Computed values

| formula | system | method | remark | result |
|---|---|---|---|---|
| bond cleavage in H2O* yielding OH* and H* on the (211) facet of Ir after preadsorption of 1.6 C5H4Et per nm² | simulation cell of 1.82 nm² in the surface plane | RPBE//rev-vdW-DF2 | - | activation barrier from the adsorbed reactant 0.49 eV; reverse activation barrier from the separately adsorbed products 1.17 eV |
| the reaction Co(tmeda)Cl2* → Co(CH3N(CH2)CH2CH2N(CH3)CH3)Cl2* + H* on Si-terminated CoSi2(111) | tmeda: tetramethylethylenediamine | rev-vdW-DF2 | this method missed its lab check; the barrier may be far too high, as the path may not begin at the reactant's lowest pose | activation barrier from the adsorbed reactant 1.34 eV |
| reaction Ni(CH2CHCH2)(Cp)* → Ni(Cp)* + CH2CHCH2* on Si-terminated NiSi2(111) precovered with 2.6 N(CH3)2 per nm² | simulation cell of 1.15 nm² in the surface plane | optB88-vdW//rev-vdW-DF2 | the same calculation in rev-vdW-DF2 missed its lab check on clean surfaces' barriers | activation barrier from the adsorbed reactant 0.27 eV; energy of the transition state relative to the gas-phase reactant -1.22 eV; energy of the transition state less that on the clean surface, both relative to the gas 0.37 eV |
| reaction MoCp(CO)2(NO)* → MoCp(CO)2* + NO* on Mo(110) precovered with 4.6 NH per nm² | simulation cell of 1.75 nm² in the surface plane | optB88-vdW//rev-vdW-DF2 | the same calculation in rev-vdW-DF2 missed its lab check on clean surfaces' barriers; an adsorbed state may be short-lived; the saddle has no imaginary mode on a rigid slab; a lower path, on which other bonds change too, may exist | activation barrier from the adsorbed reactant 0.79 eV |
| reaction Ru(dmbd)(CO)3* → Ru(dmbd)(CO)2* + CO* on Ru(10-15) | dmbd: 2,3-dimethylbutadiene | r2SCAN+rVV10//rev-vdW-DF2 | the same calculation in rev-vdW-DF2 missed its lab check; an earlier saddle may be higher; it probably has a faster way to split; the top lies below the separated reactants or products | activation barrier from the adsorbed reactant -0.04 eV; energy of the transition state relative to the gas-phase reactant -5.64 eV |
| MoF* → Mo* + F* on Si-terminated Mo3Si(110) with 14.8 Si/nm² preadsorbed | simulation cell of 1.35 nm² in the surface plane | RPBE//rev-vdW-DF2 | the surface itself rearranges; the layer has a lower arrangement that the search missed; the barrier may be too high, as the path starts above the reactants' lowest state; the saddle has no imaginary mode on a rigid slab; a lower path, on which other bonds change too, may exist | activation barrier from the adsorbed reactant 1.01 eV |
| reaction Sc(N(CH3)2)3* → Sc(CH3NCH2)(N(CH3)2)2* + H* on Al/Sc-terminated Al3Sc(111) precovered with 10.3 H per nm² | simulation cell of 2.03 nm² in the surface plane | r2SCAN+rVV10//rev-vdW-DF2 | the same calculation in rev-vdW-DF2 missed its lab check on clean surfaces' barriers; the surface itself rearranges | activation barrier from the adsorbed reactant 1.16 eV |
| the reaction C2* → 2 C* on Al/Co-terminated CoAl(110) precovered with 3.3 I per nm² | 0.91 nm² cell | rev-vdW-DF2 | this method missed its lab check on clean surfaces' barriers; the barrier may be too high, as the path starts above the reactants' lowest state; the saddle has no imaginary mode on a rigid slab; the surface itself rearranges | activation barrier from the adsorbed reactant 1.86 eV; reverse activation barrier from the separately adsorbed products 2.09 eV; energy of the transition state less that on the clean surface, both relative to the gas 0.56 eV |
| splitting of surface-bound SiCl3F into surface-bound SiCl3 and one fluorine adatom on the silicon/titanium-terminated (131) face of C54 TiSi2 (a-axis shortest, c-axis longest) | - | optB88-vdW//rev-vdW-DF2 | the same calculation in rev-vdW-DF2 missed its lab check; the path may rise further; only an estimate, as no saddle converged; further bonds break past the saddle | activation barrier from the adsorbed reactant 0.12 eV; energy of the transition state relative to the gas-phase reactant -0.72 eV |
| reaction Rh(EtCp)(chd)* → Rh(cyclo[C(CHCH3)CHCHCHCH])(chd)* + H* on Rh(211) precovered with 7.9 NH per nm² | 1.78 nm² cell, chd: 1,3-cyclohexadiene | r2SCAN+rVV10//rev-vdW-DF2 | the same calculation in rev-vdW-DF2 missed its lab check on clean surfaces' barriers; the slab's lower magnetic state isn't used | activation barrier from the adsorbed reactant 1.59 eV; energy of the transition state relative to the gas-phase reactant 0.20 eV |
| cleavage of adsorbed cyclo[CH(SiCl)CHCHCHCH] into adsorbed cyclopentadienyl and adsorbed SiCl on the Si-terminated Mo5Si3(110) surface | - | optB88-vdW//rev-vdW-DF2 | the same calculation in rev-vdW-DF2 missed its lab check | activation barrier from the adsorbed reactant 0.78 eV |
| the reaction Ni(tmeda)Cl* → NiCl* + tmeda* on Al-terminated Ni2Al3(10-11) | tmeda: tetramethylethylenediamine | r2SCAN+rVV10//rev-vdW-DF2 | the same calculation in rev-vdW-DF2 missed its lab check; the saddle is mainly another motion than the bond's breaking | activation barrier from the adsorbed reactant 0.73 eV |
| CH2OH(a) → CHOH(a) + H(a) on HfN(100)-Hf/N | - | RPBE//rev-vdW-DF2 | - | activation barrier from the adsorbed reactant 1.67 eV |
| the reaction Si3H8* → SiH3SiH2* + SiH3* on Ni/Si-terminated NiSi(111) precovered with 1.9 acac per nm² | 1.54 nm² cell, acac: acetylacetonate | r2SCAN+rVV10//rev-vdW-DF2 | the same calculation in rev-vdW-DF2 missed its lab check on clean surfaces' barriers; an adsorbed state may be short-lived; the surface itself rearranges; only an estimate, as no saddle converged | activation barrier from the adsorbed reactant 0.46 eV |
| PtI* + * → Pt* + I* on Pt(111), with * a surface site | - | rev-vdW-DF2 | this method missed its lab check | activation barrier from the adsorbed reactant 0.38 eV |
| SiBr2(CH3)2* dissociation into SiBr2CH3* and CH3* on W(110) | - | rev-vdW-DF2 | this method missed its lab check; the path may rise further; only an estimate, as no saddle converged; further bonds break past the saddle | activation barrier from the adsorbed reactant 0.46 eV; energy of the transition state relative to the gas-phase reactant -0.44 eV |